First-principles data

BaMg2Au3 in P6/mmm, (30-31) surface by r²SCAN → work function 3.02 eV